Computed values

Task: estimate the r2SCAN+SOC result for the neutral silver vacancy (site 3 of 3) in triclinic YAg9Bi2 (P-1, #2) (supercell of 36 atoms).
Answer: density of states within about 0.4 eV of the Fermi level 0.394 states/eV per atom

Task: estimate the PET-OMat-S (machine-learned potential) result for the neutral indium vacancy (site 2 of 3) in monoclinic ScIn3S6 (P2_1/m, #11) (40-site supercell, all Δμ = 0 relative to the elemental phases).
Answer: formation energy 2.37 eV